crystal, space group, case, method, net spin on all the O atoms [electrons], net spin on all the Os atoms [electrons], net spin on all the Zr atoms [electrons]
monoclinic ZrO2, P21/c, "Os on Zr's site, charge -1, spin 1/2, about C1 symmetry", r2SCAN on HSE06 geometries, 0.18, 0.80, 0.02